NaNbSe2 (P63/mmc, hexagonal), temperature: 600 K by DFT-r2SCAN → lattice thermal conductivity 4.5 W/(m K), isotopically pure lattice thermal conductivity 4.5 W/(m K), lattice thermal conductivity in 100 nm grains 3.4 W/(m K), lattice thermal diffusivity 2.2 mm²/s, isochoric heat capacity 1.99 MJ/(m³ K), heat capacity weighted anharmonic linewidth percent of frequency 2.1
LaSiP3 (P21/c, monoclinic), temperature: 600 K by DFT-r2SCAN → lattice thermal conductivity (a) 2.4 W/(m K), lattice thermal conductivity (b) 1.7 W/(m K), lattice thermal conductivity (c) 2.1 W/(m K)